gaseous [GaH2F]2 / PBE0-D3(BJ) / Ga-H distance (centre to ligand): 1.536 Å / Ga-F distance (centre to ligand): 1.939 Å / intrinsic atomic orbital charge on the central Ga: 0.83 e / Bader charge on the central Ga: 1.49 e / distance between the two central atoms: 2.980 Å
gaseous GaH2(NiPr2)⁻, doublet, anion of: (diisopropylamido)dihydridogallium / ωB97X-D3(BJ) (remark: the ion is at best metastable) / Ga-H distance (center to ligand): 1.621 Å / Ga-N distance: 1.934 Å / H-Ga-H angle: 115 degrees / smallest H-Ga-N angle: 106 degrees / largest H-Ga-N angle: 109 degrees
gaseous GaHF2⁻, doublet, anion of: difluorohydridogallium / ωB97X-D3(BJ) / Ga-H distance: 1.628 Å / Ga-F distance (center to ligand): 1.842 Å / F-Ga-F angle: 104 degrees / F-Ga-H angle: 108 degrees
gaseous GaH(OtBu), name: (tert-butoxo)hydridogallium / ωB97X-D3(BJ) / Ga-H distance (center to ligand): 1.599 Å / Ga-O distance: 1.793 Å / H-Ga-O angle: 112 degrees